Compound & Space group & Case & Functional & Remark & Result \\
\hline
Li₂CuAs(0001) slab & P6₃/mmc, #194 & slab: large & RPBE & - & adsorption energy of H by RPBE 0.19 eV; adsorption energy of CO by RPBE -0.28 eV; adsorption energy of H less that of CO by RPBE 0.47 eV \\
NiPt₃(0001) slab & R3̄m, #166 & slab: large & RPBE & - & adsorption energy of H by RPBE -0.13 eV; adsorption energy of O by RPBE 2.01 eV; adsorption energy of H less that of O by RPBE -2.14 eV \\
Hf₅NbC₆(101̄4) slab & P3̄m1, #164 & - & RPBE & - & adsorption energy of H by RPBE -0.38 eV \\
HoCu₄Ag(111) slab & F4̄3m, #216 & - & RPBE & - & adsorption energy of H by RPBE -0.38 eV \\
Mg₃Rh₂Cu₂CdSb₄(100) slab & Pm, #6 & - & RPBE & - & adsorption energy of H by RPBE 0.00 eV \\
Ta8Nb8InSe6S & Pmm2 & (001) surface & RPBE & relaxed again to a c axis 29% longer than its try's & adsorption energy of H by RPBE 0.10 eV; adsorption energy of N by RPBE -1.15 eV; adsorption energy of H less that of N by RPBE 1.25 eV \\
ScNiGe₃(131) slab & Cmmm, #65 & - & RPBE & - & adsorption energy of H by RPBE -0.09 eV \\
Ni₂PtCu₂Al₅(110) slab & P4/mmm, #123 & slab: large & RPBE & - & adsorption energy of H by RPBE -0.23 eV; adsorption energy of CH3 by RPBE 0.91 eV; adsorption energy of H less that of CH3 by RPBE -1.14 eV \\
orthorhombic WP₂(010) slab & - & - & RPBE & - & adsorption energy of H by RPBE -0.25 eV \\
TaNi4Pb & F-43m & (100) surface & RPBE & - & adsorption energy of H by RPBE -0.52 eV \\
LiCr4N5 & P-1 & (21-1) surface & RPBE & - & adsorption energy of H by RPBE -0.49 eV; adsorption energy of Cl by RPBE -0.60 eV; adsorption energy of H less that of Cl by RPBE 0.11 eV \\
ZrCu₂P₂(0001) slab & P3̄m1, #164 & slab: large & RPBE & - & adsorption energy of H by RPBE 0.67 eV; adsorption energy of CO by RPBE -0.47 eV; adsorption energy of H less that of CO by RPBE 1.14 eV \\
Pt₃Si(151) slab & Cmcm, #63 & - & RPBE & - & adsorption energy of H by RPBE -0.45 eV; adsorption energy of OH by RPBE -0.02 eV; adsorption energy of H less that of OH by RPBE -0.43 eV \\
Ni2TiSn & Fm-3m & (110) surface & RPBE & - & adsorption energy of H by RPBE -0.72 eV; adsorption energy of CO by RPBE -1.59 eV; adsorption energy of H less that of CO by RPBE 0.87 eV \\
Zn₂SiS₄(101) slab & I4̄2m, #121 & - & RPBE & - & adsorption energy of H by RPBE 1.55 eV \\
RhV₄S₈(11̄0) slab & P1̄, #2 & - & RPBE & - & adsorption energy of H by RPBE -0.02 eV \\
MnNi₅Ge₃(101̄0) slab & P6₃/mcm, #193 & slab: large & RPBE & - & adsorption energy of H by RPBE -0.33 eV; adsorption energy of S by RPBE -0.99 eV; adsorption energy of H less that of S by RPBE 0.66 eV \\
B20 CoGe(110) slab & - & - & RPBE & - & adsorption energy of H by RPBE -0.07 eV; adsorption energy of S by RPBE -0.94 eV; adsorption energy of H less that of S by RPBE 0.87 eV \\
Na₂Pt₃P(111) slab & P4₃32, #212 & - & RPBE & - & adsorption energy of H by RPBE -0.75 eV; adsorption energy of OH by RPBE -0.73 eV; adsorption energy of H less that of OH by RPBE -0.02 eV \\
half-Heusler ScPtSb & F-43m & - & RPBE & - & adsorption energy of H by RPBE -0.19 eV \\
Pd₃PtSb₄(101̄0) slab & P6₃/mmc, #194 & - & RPBE & - & adsorption energy of H by RPBE -0.07 eV; adsorption energy of CO by RPBE -0.58 eV; adsorption energy of H less that of CO by RPBE 0.51 eV \\
NiGa4 & I4/mmm & (001) surface, slab: large & RPBE & relaxed again to a volume 8% larger than its try's & adsorption energy of H by RPBE 0.13 eV \\
Mo₅As₄(110) slab & I4/m, #87 & slab: large & RPBE & - & adsorption energy of H by RPBE 0.11 eV; adsorption energy of N by RPBE 0.41 eV; adsorption energy of H less that of N by RPBE -0.31 eV \\
RuSbAs(102) slab & P2₁2₁2₁, #19 & - & RPBE & - & adsorption energy of H by RPBE -0.18 eV \\
Nb₂Au(001) slab & P4/nmm, #129 & slab: large & RPBE & - & adsorption energy of H by RPBE 0.08 eV; adsorption energy of Cl by RPBE -0.65 eV; adsorption energy of H less that of Cl by RPBE 0.72 eV \\
SmCo2P2 & I4/mmm & (001) surface & RPBE & - & adsorption energy of H by RPBE -0.49 eV; adsorption energy of N by RPBE -0.50 eV; adsorption energy of H less that of N by RPBE 0.01 eV \\
In₂Zr₆P₃S₆(0001) slab & P6₃/m, #176 & slab: large & RPBE & - & adsorption energy of H by RPBE 1.14 eV \\
NiZr2Te4 & Pm & (001) surface, slab: large & RPBE & - & adsorption energy of H by RPBE 0.75 eV; adsorption energy of CO by RPBE -0.71 eV; adsorption energy of H less that of CO by RPBE 1.46 eV \\
MgZn₂O₃(010) slab & Cc, #9 & - & RPBE & - & adsorption energy of H by RPBE 0.22 eV \\
PtGe & P63/mmc & (10-10) surface & RPBE & - & adsorption energy of H by RPBE 0.02 eV; adsorption energy of CO by RPBE -0.18 eV; adsorption energy of H less that of CO by RPBE 0.20 eV \\
Ni₃In₂Sn(0001) slab & P6̄m2, #187 & - & RPBE & - & adsorption energy of H by RPBE -0.67 eV; adsorption energy of Cl by RPBE -0.95 eV; adsorption energy of H less that of Cl by RPBE 0.28 eV \\
Co₅Ir₂Pd₈(212) slab & P1̄, #2 & slab: large & RPBE & - & adsorption energy of H by RPBE -0.46 eV; adsorption energy of OH by RPBE 0.04 eV; adsorption energy of H less that of OH by RPBE -0.50 eV \\